Computed values

According to r²SCAN, monoclinic Cu$_8$Pt$_3$IrTe$_7$I$_8$ (Cm) has a formation energy of -0.2 eV per atom.